Formula, Symmetry, Functional, Remark, Result
ZrSn2F8, C2/m, r2SCAN+rVV10, elastically unstable, stiffness matrix element C44 0.0 GPa; stiffness matrix element C55 14.8 GPa; stiffness matrix element C66 -5.0 GPa; stiffness matrix element C15 -3.5 GPa; stiffness matrix element C25 6.4 GPa; stiffness matrix element C35 2.5 GPa
LaAsSe, P2_1/m, r2SCAN+rVV10, -, stiffness matrix element C46 -0.2 GPa
AlSeBr7, Pc, r2SCAN+rVV10, -, stiffness matrix element C46 2.6 GPa
Cu2CdO4, I4_1/a, r2SCAN, -, stiffness matrix element C11 201 GPa; stiffness matrix element C12 97.7 GPa; stiffness matrix element C13 113 GPa; stiffness matrix element C33 332 GPa; stiffness matrix element C44 62.3 GPa; stiffness matrix element C66 42.3 GPa
HfTaPt4, C2/m, r2SCAN, -, stiffness matrix element C44 133 GPa; stiffness matrix element C55 88.3 GPa; stiffness matrix element C66 99.5 GPa; stiffness matrix element C15 12.5 GPa; stiffness matrix element C25 -20.2 GPa; stiffness matrix element C35 16.3 GPa
Ba2Pd(AsO4)2, C2/m, r2SCAN, -, stiffness matrix element C11 99.8 GPa; stiffness matrix element C12 45.0 GPa; stiffness matrix element C13 31.3 GPa; stiffness matrix element C22 138 GPa; stiffness matrix element C23 28.4 GPa; stiffness matrix element C33 84.2 GPa
FeGa2VO6, C2/c, r2SCAN+U, -, stiffness matrix element C11 263 GPa; stiffness matrix element C12 116 GPa; stiffness matrix element C13 118 GPa; stiffness matrix element C22 253 GPa; stiffness matrix element C23 128 GPa; stiffness matrix element C33 307 GPa
Mg2Cu2Ga3, C2/m, r2SCAN, -, stiffness matrix element C44 56.1 GPa; stiffness matrix element C55 38.9 GPa; stiffness matrix element C66 23.5 GPa; stiffness matrix element C15 3.0 GPa; stiffness matrix element C25 2.0 GPa; stiffness matrix element C35 17.8 GPa
YZr6Sn4, R-3m, r2SCAN, -, stiffness matrix element C11 147 GPa; stiffness matrix element C12 72.0 GPa; stiffness matrix element C13 58.3 GPa; stiffness matrix element C33 211 GPa; stiffness matrix element C44 31.1 GPa; stiffness matrix element C14 -23.8 GPa
Ba2LaHfO6, C2/m, r2SCAN, -, stiffness matrix element C44 39.6 GPa; stiffness matrix element C55 50.2 GPa; stiffness matrix element C66 32.4 GPa; stiffness matrix element C15 -5.4 GPa; stiffness matrix element C25 -7.6 GPa; stiffness matrix element C35 -13.4 GPa
Mg3Ti2VN6, P-1, r2SCAN, -, stiffness matrix element C44 180 GPa; stiffness matrix element C55 180 GPa; stiffness matrix element C66 132 GPa; stiffness matrix element C14 3.8 GPa; stiffness matrix element C15 -4.1 GPa; stiffness matrix element C16 -13.5 GPa
Zn4TeSe2S, I-42m, r2SCAN, -, stiffness matrix element C11 88.5 GPa; stiffness matrix element C12 50.6 GPa; stiffness matrix element C13 51.1 GPa; stiffness matrix element C33 88.3 GPa; stiffness matrix element C44 41.6 GPa; stiffness matrix element C66 40.5 GPa
Ti2Pt3Cu3, R32, r2SCAN, -, stiffness matrix element C11 251 GPa; stiffness matrix element C12 123 GPa; stiffness matrix element C13 147 GPa; stiffness matrix element C33 306 GPa; stiffness matrix element C44 57.1 GPa; stiffness matrix element C14 15.3 GPa
Ag2Cl13, P-1, r2SCAN+rVV10, -, stiffness matrix element C11 19.6 GPa; stiffness matrix element C12 5.5 GPa; stiffness matrix element C13 5.3 GPa; stiffness matrix element C22 36.2 GPa; stiffness matrix element C23 11.7 GPa; stiffness matrix element C33 27.6 GPa
Ta3Mn2Ru, P4/mmm, r2SCAN, -, stiffness matrix element C11 478 GPa; stiffness matrix element C12 151 GPa; stiffness matrix element C13 157 GPa; stiffness matrix element C33 477 GPa; stiffness matrix element C44 101 GPa; stiffness matrix element C66 102 GPa
calcioaravaipaite (Ca2PbAlF9), -, r2SCAN+rVV10, -, stiffness matrix element C11 117 GPa; stiffness matrix element C12 45.4 GPa; stiffness matrix element C13 41.9 GPa; stiffness matrix element C22 117 GPa; stiffness matrix element C23 41.4 GPa; stiffness matrix element C33 143 GPa